Calculations on a rearranged form of bare C54-TiSi2(001), after adsorbing 5.1 Cl per nm² (1.57 nm² cell) with r2SCAN+rVV10 (remark: a rebuilt layer, which a real surface needn't reach; from a provisional projection) yield an average ICOHP of intact back bonds to Si and Ti before modification, for surface Ti that bonds to 1 added Cl of -1.90 eV and a mean ICOHP of the retained back-bonds between surface Ti bound to 1 newly introduced Cl and its Si and Ti neighbours, following modification of -1.46 eV.